A Sn_Pb center (site 3 of 3) in Pb4Hf3TiO12 (Pm, No. 6) (1 of 8 replaced) was studied in r2SCAN+rVV10, where its calculated largest spacing between adjacent energy levels near the Fermi level equals 2.760 eV and its calculated occupied-unoccupied gap equals 2.760 eV.

Within DD-PBE0, Sc2InAl3N6 (P-3m1, No. 164) is found to have a calculated largest spacing between adjacent energy levels near the Fermi level of 2.281 eV and a calculated occupied-unoccupied gap of 2.281 eV.